r2SCAN+rVV10 predicts that Hf<sub>15</sub>Te<sub>10</sub>Br<sub>2</sub> (Cm) (far configuration) (remark: doubtful: it includes the strain energy of another functional's geometry) has an energy change ΔE on forming the pair from isolated defects of -0.021 eV.
MACE-MPA-0+D3(BJ) (machine-learned potential) gives MnHg7S8 (P-4m2) (far pair) an energy change ΔE on forming the pair from isolated defects of -0.006 eV.